At the HSE06 hybrid DFT level, the neutral yttrium self-interstitial in Cu1 Ga1 Mg3 Y3 Zn1 (space group #143) (supercell size: 27 atoms, reference: pure elements) (remark: doubtful: it includes the strain energy of another functional's geometry) shows a formation energy of 3.4 eV. According to BLYP, neutral interstitial oxygen in Ca1 Mn1 P2 Rh1 (space group #119) (supercell size: 25 atoms, reference: pure elements) (remark: doubtful: it includes the strain energy of another functional's geometry) has a formation energy of -1.2 eV. According to DFT (PBEsol), a (110)-oriented face-centered cubic Ni surface (slab thickness = 4.9 Å) has an average nearest-neighbour interatomic distance of 2.383 Å, a vertical distance between the film's topmost and bottommost nuclei of 3.478 Å and a minimum interatomic distance of 2.383 Å. According to HSE06 hybrid DFT, zeta′-Ag$_2$Ga has a calculated energy gap of 0.0 eV.